1. Co3Se2S [Cmme, No. 67]: r2SCAN volume per atom 18 A^3/atom
2. ZrTiAs [Pnma]: r2SCAN formation enthalpy -1.1 eV/atom
3. BaSrGe2O6 [Fm-3m, No. 225]: r2SCAN total magnetic moment per atom 0.0 Bohr magnetons per atom
4. Mn3Ti3O8 [P2_1/c, No. 14], double counting: fixed, kelvin: 600: PBEsol+DMFT at 600 K with a fixed double counting relative DMFT spectral weight of the magnetic ions at the poorer gap edge (taken as 0 for no gap or a gap set by a wide band) 0.0 %
5. BaPt(BO3)2 [R-3, No. 148]: r2SCAN+rVV10 total magnetic moment per atom 0.0 Bohr magnetons per atom
6. B1 LaN: r2SCANh total magnetic moment per atom 0.0 Bohr magnetons per atom
7. OsIr [Pmma, No. 51]: PBE formation enthalpy 0.0 eV/atom
8. TlYSe2 [P-3m1]: HSE06 volume per atom 30 A^3/atom
9. BaUSb3 [I4/mmm, No. 139]: PBE formation enthalpy -0.3 eV/atom
10. NaZr2S4 [R-3m]: r2SCAN+rVV10 crystal density 3.79 g/cc, energy relative to the most stable decomposition products 22 meV per atom, cohesion energy 5.41 eV/atom, electronic DOS g(E_F) 0.41 per eV per atom
11. BaZnAl [P-6m2, No. 187]: r2SCAN crystal density 4.24 g/cc, energy relative to the most stable decomposition products 74 meV per atom, cohesion energy 2.57 eV/atom, electronic DOS g(E_F) 0.70 per eV per atom
12. Rb2NaCrF5 [I4/mmm, No. 139]: r2SCAN+U+rVV10 crystal density 3.87 g/cc